Calculated properties

PBEsol run on Al self-diffusion along the Σ19 (331)[1-10] symmetric tilt grain boundary in fcc Al (remark: the same calculation in r2SCAN missed its lab check) finished: VFE of Al = 0.57 eV, energy required to form an Al self-interstitial = 0.39 eV